LuTe3 (010) (No. 63); r2SCAN+rVV10; work function φ: 4.91 eV
ordered Hf0.4Zr0.6B2 (No. 191), spin-orbit: if heavy; Ziman's formula (on r2SCAN's electron-phonon coupling, with PBEsol's spin-orbit correction); phonon-limited TCR at 300 K (r2SCAN, including any SOC correction): 0.511 % per K
Sc5PS4 (I4/m); DFT-r2SCAN; atomic volume: 17.9 Å^3/atom
Cu2HfSe3 (No. 12); DFT-HSE06; calculated smallest valence-to-conduction band separation at the same k-point: 1.44 eV
HoScHg (101) (No. 62); DFT-PBEsol; γ_surf: 1.26 J/m²
Te2Se (P21/c); DFT-r2SCAN; modulus of rigidity (G): 9 GPa; Young's modulus (Y): 21 GPa
Li4CoCuN2 (No. 191); r2SCAN+rVV10; net magnetic moment μ: 0.00 μ_B/atom
Cu2Zn3O5 (I-4m2); r2SCAN+U; calculated electronic band gap: 1.65 eV
Cu2V2Te3 (No. 194); DFT-r2SCAN; atomic volume: 21.4 Å^3/atom
chalcopyrite ZnGeSb2; HSE06+D3; net magnetic moment μ: 0.00 μ_B/atom
Sb(BO3)(TeO3) (No. 2); r2SCAN+rVV10; bulk elastic modulus: 51 GPa
YTcB2 (No. 62); DFT-r2SCAN; ΔE_f: -0.61 eV/atom
B2O3 (110) (No. 60); DFT-r2SCAN; γ_surf: 0.59 J/m²; vs measured: B2O3 (phase not stated): mean surface energy 0.096 J/m² (solid)
AlSb; r2SCAN with independent particles and G0W0's gap, at 589 nm; Δn at 589 nm (for hν < direct E_g): 0.000; refractive index at 589 nm (for photon energies below the direct gap): 3.55
Sc2ZnB6 (Pmma); DFT-r2SCAN; net magnetic moment μ: 0.00 μ_B/atom
LaFe6Pt2TlSb24 (R-3); DFT-r2SCAN; modulus of rigidity (G): 66 GPa; Young's modulus (Y): 160 GPa
NbP2S8 (P-4n2); AMSET without the carriers' screening of phonons (r2SCAN's bands fitted to HSE06's, with spin-orbit coupling); relative contribution of polar optical phonons to hole scattering in the pure crystal at 900 K: 92 %; p-type power factor anisotropy at 900 K (AMSET, best-axis peak over worst-axis value at the same doping): 7.3; AMSET best-axis power factor S²σ at optimal hole doping at 900 K: 0.9 μW/(cm K²); hole conductivity σ_p from AMSET (10¹⁹ holes/cm³, 900 K): 0.00 S/cm; hole mobility at p = 10¹⁹ cm⁻³ and 900 K (AMSET): 0.0 cm2/V·s
Cs2SiTe3 (No. 12); DFT-r2SCAN; r2SCAN high-frequency relative permittivity: 4.45
Mg5Hf7Zr2N14 (No. 12); DFT-r2SCAN; ΔE_f: -1.73 eV/atom
Ba3Bi4 (No. 198), temperature: 300, bands: hse06, carriers: holes, doping: 19; strained cells' levels (r2SCAN, without spin-orbit coupling); deformation potential constant for holes: 1.0 eV
Mg2InSbTe2 (No. 186); r2SCAN+rVV10; crystallographic density D_x: 4.40 g/cc; energy above the lowest-energy combination of other phases: 38 meV atom⁻¹; atomization energy per atom: 3.06 eV/atom
VBO4 (P3121); r2SCAN+U; modulus of rigidity (G): 40 GPa; Young's modulus (Y): 88 GPa
3C-GeC, temperature: 300; r2SCAN+rVV10; c-axis phonon thermal conductivity κ_ph at T = 300 K (Boltzmann transport equation, r²SCAN meta-GGA): 290.98 W/(m K)
Zn2In3 (No. 220); DFT-r2SCAN; crystallographic density D_x: 6.60 g/cc; atomization energy per atom: 1.85 eV/atom; D(E_F): 0.436 per eV per atom